{"formula": "BN", "sg": "F-43m", "case": "interstitial H, charge -1, C3v symmetry, local vibrational mode: the highest of 2, mainly a stretch of B-H", "xc": "HSE06 at r2SCAN's lattice", "remark": "rough, as the stretch pulls hard on its neighbours", "harmonic vibrational wavenumber [cm⁻¹]": 2705}